First-principles data

Formula	Space group	System	Functional	Result
niobium dioxide	-	two-dimensional crystal	GGA-PBE	D(E) averaged from about 0.2 eV below to about 0.2 eV above E_F 0.748 states/eV per atom
ordered PtSi₀.₂₅Ge₀.₇₅	Pm	(001)-plane biaxial strain: +3%, cell clamped out of plane	r²SCAN	D(E) averaged from about 0.2 eV below to about 0.2 eV above E_F 0.256 states/eV per atom; E(ε) − E(0) 29.52 meV per atom; average in-plane stress (σ_xx + σ_yy)/2 (tensile > 0) 9.083 GPa
Zn₄P₃	R3̄m	-	r²SCAN+rVV10	D(E) averaged from about 0.2 eV below to about 0.2 eV above E_F 0.439 states/eV per atom
Fe₅Pt₃Ni₂	P4/mmm	-0.75% [100] uniaxial strain	GGA-PBEsol	D(E) averaged from about 0.2 eV below to about 0.2 eV above E_F 0.687 states/eV per atom; electron spin polarization in an energy window around E_F -43.51 %; highest spin moment of any atom 2.745 Bohr magnetons; E(ε) − E(0) 0.682 meV per atom; axial stress under uniaxial loading (tensile positive) -2.358 GPa
ZrTi3Si4	Pm	at 2 GPa	LDA	D(E) averaged from about 0.2 eV below to about 0.2 eV above E_F 0.293 states/eV per atom
RuRh	R3̄m	-	r²SCAN	D(E) averaged from about 0.2 eV below to about 0.2 eV above E_F 0.963 states/eV per atom; average electron speed at the Fermi level 6.591 10⁵ m/s
Fe₂Pd	P3̄m1	lattice fixed to that of Fe₂Ni	LDA (VWN)	D(E) averaged from about 0.2 eV below to about 0.2 eV above E_F 1.451 states/eV per atom; average electron speed at the Fermi level 3.221 10⁵ m/s; highest spin moment of any atom 0.000 Bohr magnetons
NbCu	R3̄m	-	r²SCAN	D(E) averaged from about 0.2 eV below to about 0.2 eV above E_F 0.829 states/eV per atom; average electron speed at the Fermi level 5.652 10⁵ m/s